DFT results

C₁₄H₃₂B₂MnO₁₈ [P1̄, no. 2] by r²SCAN+rVV10 -> other spins edge below the valence band top 1.80 eV, other spins edge above the conduction band bottom 0.00 eV